We ran DFT (r2SCAN) on Ta7Co3 [P6/mmm] and found that its net spin moment is 0.0 μ_B/atom.

When FeLiS2 [I-42d, no. 122] is calculated with DFT-PBE, the ΔE_f is -0.8 eV per atom.

When HfCoO3 [R-3, no. 148] is calculated with r2SCAN+U, the V/N is 12 Å^3/atom.

We ran DFT-PBE on V2Ta10O7 [Amm2, no. 38] and found that its V/N is 13 Å^3/atom.